Simulation summary

At the PET-OMat-S (machine-learned potential) level, AlInGa4N6 (Cmm2) (remark: doubtful: it includes the strain energy of another functional's geometry) shows an excess enthalpy over a mechanical mixture of Fmm2 AlGa2N3 and Fmm2 InGa2N3 of 40.92 meV/atom.